At the r²SCAN level, the (111) surface of Fe9Sn in P4/m shows an E_surf of 2.01 J/m^2.